{"formula": "amorphous InGaZnO4", "case": "Ga atom (with a share of the trapped electrons; neighbours O at 1.90, 1.90 and 1.91 Å; nearest metal Zn at 2.49 Å; 1.42 Å from the defect) at an O vacancy (charge 0; the missing O was bonded to 2 Ga and 2 Zn; nearest metals Ga at 1.4 Å, Zn at 1.6 Å, Zn at 2.3 Å, Ga at 2.4 Å and Zn at 3.5 Å)", "xc": "HSE06 on r2SCAN geometries", "remark": "such values missed their lab check; a learned potential made the glass", "⁷¹Ga quadrupolar coupling constant C_Q [MHz]": -16.6, "asymmetry parameter of the nuclear quadrupole interaction": 0.77}